Computed values

- rhombohedral Al3NiTa2 in R-3m, rhombohedral, Ag(Ni), sublattice concentration 1/4: TASK average DOS within approximately ±0.4 eV of the Fermi level 0.407 states/eV per atom
- 1T-niobium(IV) selenide in P-3m1, trigonal, Ni(Nb), doped with 25% nickel: GFN1-xTB (tight binding) average DOS within approximately ±0.4 eV of the Fermi level 0.982 states/eV per atom
- L12 MnNi3 in Pm-3m, cubic: BEEF-vdW average DOS within approximately ±0.4 eV of the Fermi level 1.062 states/eV per atom, spin polarization near E_F -0.20 %, largest local spin magnetic moment μ_spin 3.306 μB; vs measured: ordered moment = 3.18 μB (for Mn, ordered alloy, average Mn moment)
- Ti6PdSb2 in P31m, neutral Ti vacancy (13-fold site), 27-atom cell: DFT-r2SCAN average DOS within approximately ±0.4 eV of the Fermi level 0.964 states/eV per atom